Computed values

At the ωB97M-V//ωB97X-D3(BJ) level, gaseous Te(OMe) (name: methoxotellurium) shows a Te 5p character of the orbital vacated on vertical ionization of 94 % and a root-mean-square radius of the orbital emptied on vertical ionisation of 1.6 angstrom.